DFT results

layered perovskite La2Ag2Ti3O10 by r2SCAN => field gradient Vzz (Ag) -4.20 ×10²¹ V/m², field gradient's asymmetry (Ag) 0.00, field gradient Vzz (La) 2.38 ×10²¹ V/m², field gradient's asymmetry (La) 0.00, quadrupole coupling size (La) 11.8 MHz, highest NQR line (La) 2.54 MHz